DFT results

Compound, Space group, Method, Elastic Debye temperature θD [K]
Ti₂Hf₂CN₃, "Pmmm, no. 47", r²SCAN, 659.3